First-principles data

magnesium tetraphosphide (space group #14) by r2SCAN+rVV10 -> largest acousto-optic figure of merit for longitudinal sound 22.95 10⁻¹⁵ s³/kg, largest Brillouin figure n⁷p²/ρv 2425 10⁻⁹ m² s/kg, change of the mean refractive index with pressure 18.97 10⁻³ per GPa, largest stress-optic coefficient 19.34 per TPa
In6MoO12 (space group R-3) by r2SCAN -> largest acousto-optic figure of merit for longitudinal sound 0.85 10⁻¹⁵ s³/kg, largest Brillouin figure n⁷p²/ρv 70.2 10⁻⁹ m² s/kg, change of the mean refractive index with pressure -2.02 10⁻³ per GPa, largest stress-optic coefficient 6.04 per TPa
ZnAg2SiS4 (space group #7) by r2SCAN+rVV10 -> largest acousto-optic figure of merit for longitudinal sound 9.40 10⁻¹⁵ s³/kg, largest Brillouin figure n⁷p²/ρv 466.9 10⁻⁹ m² s/kg, change of the mean refractive index with pressure 7.13 10⁻³ per GPa, largest stress-optic coefficient 34.9 per TPa
YAsO3 (space group #92) by r2SCAN+rVV10 -> largest acousto-optic figure of merit for longitudinal sound 12.96 10⁻¹⁵ s³/kg, largest Brillouin figure n⁷p²/ρv 257 10⁻⁹ m² s/kg, change of the mean refractive index with pressure 8.83 10⁻³ per GPa, largest stress-optic coefficient 6.79 per TPa
ErSmO3 (space group #62) by r2SCAN+rVV10 -> largest acousto-optic figure of merit for longitudinal sound 0.84 10⁻¹⁵ s³/kg, largest Brillouin figure n⁷p²/ρv 41.3 10⁻⁹ m² s/kg, change of the mean refractive index with pressure 1.16 10⁻³ per GPa, largest stress-optic coefficient 4.90 per TPa
VKCl6 (space group #82) by r2SCAN+rVV10 -> largest acousto-optic figure of merit for longitudinal sound 1480.88 10⁻¹⁵ s³/kg, largest Brillouin figure n⁷p²/ρv 10233 10⁻⁹ m² s/kg, change of the mean refractive index with pressure 172.42 10⁻³ per GPa
KGeNbO5 (space group #62) by r2SCAN+rVV10 -> largest acousto-optic figure of merit for longitudinal sound 3.00 10⁻¹⁵ s³/kg, largest Brillouin figure n⁷p²/ρv 113 10⁻⁹ m² s/kg, change of the mean refractive index with pressure 5.37 10⁻³ per GPa, largest stress-optic coefficient 4.87 per TPa
CdHgO2 (space group #12) by r2SCAN+rVV10 -> largest acousto-optic figure of merit for longitudinal sound 17.65 10⁻¹⁵ s³/kg, largest Brillouin figure n⁷p²/ρv 406.2 10⁻⁹ m² s/kg, change of the mean refractive index with pressure 24.69 10⁻³ per GPa, largest stress-optic coefficient 36.4 per TPa
NbTlO2F2 (space group #157) by r2SCAN+rVV10 -> largest acousto-optic figure of merit for longitudinal sound 82.13 10⁻¹⁵ s³/kg, largest Brillouin figure n⁷p²/ρv 715.1 10⁻⁹ m² s/kg, change of the mean refractive index with pressure 23.17 10⁻³ per GPa, largest stress-optic coefficient 22 per TPa
MoSb2O6 (space group #2) by r2SCAN+rVV10 -> largest acousto-optic figure of merit for longitudinal sound 78.10 10⁻¹⁵ s³/kg, largest Brillouin figure n⁷p²/ρv 2080.2 10⁻⁹ m² s/kg, change of the mean refractive index with pressure 29.90 10⁻³ per GPa, largest stress-optic coefficient 32.14 per TPa
NbTiSrTl5Se8 (space group #7) by r2SCAN+rVV10 -> largest acousto-optic figure of merit for longitudinal sound 492.94 10⁻¹⁵ s³/kg, largest Brillouin figure n⁷p²/ρv 5047 10⁻⁹ m² s/kg, change of the mean refractive index with pressure 107.91 10⁻³ per GPa, largest stress-optic coefficient 49.24 per TPa
In4AsP3 (space group #215) by r2SCAN+rVV10 -> largest acousto-optic figure of merit for longitudinal sound 64.50 10⁻¹⁵ s³/kg, largest Brillouin figure n⁷p²/ρv 1642.8 10⁻⁹ m² s/kg, change of the mean refractive index with pressure -27.89 10⁻³ per GPa, largest stress-optic coefficient 22.69 per TPa
Na4SnGeBr2Cl6 (space group Pm) by r2SCAN+rVV10 -> largest acousto-optic figure of merit for longitudinal sound 25.66 10⁻¹⁵ s³/kg, largest Brillouin figure n⁷p²/ρv 565 10⁻⁹ m² s/kg, change of the mean refractive index with pressure 28.13 10⁻³ per GPa, largest stress-optic coefficient 22.65 per TPa
ZnHgCuAgBr6 (space group #5) by r2SCAN+rVV10 -> largest acousto-optic figure of merit for longitudinal sound 141.47 10⁻¹⁵ s³/kg, largest Brillouin figure n⁷p²/ρv 1526.5 10⁻⁹ m² s/kg, change of the mean refractive index with pressure 34.52 10⁻³ per GPa, largest stress-optic coefficient 110 per TPa
MoTe3O9 (space group #148) by r2SCAN+rVV10 -> largest acousto-optic figure of merit for longitudinal sound 108.00 10⁻¹⁵ s³/kg, largest Brillouin figure n⁷p²/ρv 1280.5 10⁻⁹ m² s/kg, change of the mean refractive index with pressure 35.31 10⁻³ per GPa, largest stress-optic coefficient 17.63 per TPa
Sn3Ca9Si4O16I8 (space group #1) by r2SCAN+rVV10 -> largest acousto-optic figure of merit for longitudinal sound 67.87 10⁻¹⁵ s³/kg, largest Brillouin figure n⁷p²/ρv 779 10⁻⁹ m² s/kg